{"formula": "AcPt₃Zn₂", "sg": "P6/mmm, hexagonal", "xc": "r2SCAN", "reflectance (450 nm) [%]": 59, "reflectance (550 nm) [%]": 57, "reflectance (633 nm) [%]": 59, "reflectance (650 nm) [%]": 61}
{"formula": "ScZr₂AuN", "sg": "P4/mmm, tetragonal", "xc": "r2SCAN", "elastic constant (C11) [GPa]": 334, "elastic constant (C12) [GPa]": 82.8, "elastic constant (C13) [GPa]": 78.9, "elastic constant (C33) [GPa]": 283, "elastic constant (C44) [GPa]": 92.5, "elastic constant (C66) [GPa]": 78.6}
{"formula": "iron digermanide (FeGe₂)", "sg": "C2/m, monoclinic", "xc": "r2SCAN", "elastic constant (C11) [GPa]": 245, "elastic constant (C12) [GPa]": 66.3, "elastic constant (C13) [GPa]": 53.0, "elastic constant (C22) [GPa]": 133, "elastic constant (C23) [GPa]": 78.8, "elastic constant (C33) [GPa]": 199}
{"formula": "TaMn₃", "sg": "P3m1, trigonal", "xc": "r2SCAN", "shear modulus [GPa]": 103, "Young's modulus [GPa]": 234, "Poisson ratio": 0.14, "density [g/cm³]": 10.2, "hydrostatic bulk modulus [GPa]": 106, "universal anisotropy index": 0.05}